Simulation summary

Compound & Symmetry & System & Functional & Remark & Substitution energy E$_{sub}$ [eV] \\
\hline
ordered In$_{0.6}$Ga$_{0.4}$P$_{0.4}$Sb$_{0.6}$ & C2 & Zn-for-Ga substitution, 1 in 6 & DFT-PBEsol & - & 0.59 \\
Al$_{8}$Y$_{3}$Ca & R3m & Ni-for-Al substitution (site 3 of 4), 1 in 32 & hybrid DFT (HSE06) & - & 0.13 \\
AlSc$_{2}$Si$_{2}$ & C2/m & Ge-for-Si substitution, 1 in 12 & PET-MAD-S 1.6 (machine-learned potential) & - & 0.02 \\
V2Ir3Pt3 & P-6m2 & Fe substituting for V (site 2 of 2), 1 in 6 & DFT (r2SCAN) & doubtful: the cells may be in different spin or electronic states, so their differences needn't come from the stated change & 1.30 \\
tetradymite-type Sb$_{2}$SeTe$_{2}$ & R-3m & Be-for-Sb substitution, 1 in 14 & mBEEF & doubtful: it includes the strain energy of another functional's geometry & 0.25 \\
monoclinic Y$_{2}$O$_{3}$ & - & Sc-for-Y substitution (site 1 of 3), 1 in 18 & hybrid DFT (HSE06) & doubtful: it includes the strain energy of another functional's geometry & 0.50 \\
Pt$_{2}$Si & I4/mmm & Li-for-Pt substitution, 1 in 32 & vdW-DF3-opt1 & doubtful: it includes the strain energy of another functional's geometry & 0.61 \\
RuB & P-6m2 & Li substituting for Ru, 1 in 18 & hybrid DFT (HSE06) & - & 2.63 \\
2H β-GaSe & - & Mo-for-Ga substitution, 1 in 16 & SevenNet-0+D3(BJ) (machine-learned potential) & - & 2.20 \\
1T-NbS$_{2}$ & - & Sb-for-S substitution, 1 in 18 & rVV10 & - & 1.97 \\
Mo$_{2}$CrCN$_{2}$ & P-6m2 & Se-for-N substitution, 1 in 8 & r2SCAN+rVV10 & doubtful: the cells may be in different spin or electronic states, so their differences needn't come from the stated change & 2.23 \\
CuK$_{2}$P & Cmcm & Ni-for-Cu substitution, 1 in 8 & r2SCAN+rVV10 & - & 0.50 \\
Sc$_{8}$As$_{4}$S$_{3}$ & C2/m & Zr-for-Sc substitution (next to 2 As and 3 S), 1 in 16 & PET-MAD-S 1.6 (machine-learned potential) & - & 0.65 \\
4H-SnS$_{2}$ & - & Sc-for-Sn substitution, 1 in 8 & r2SCAN+D3(BJ) & - & -2.51 \\
InGaAl3N5 & Cm & C substituting for N (next to 2 Al, 1 Ga and 1 In), 1 in 15 & BLYP & doubtful: it includes the strain energy of another functional's geometry & 3.42 \\
InSc$_{2}$N$_{3}$ & P2/m & Ga-for-In substitution, 1 in 4 & TM & doubtful: it includes the strain energy of another functional's geometry & -0.34 \\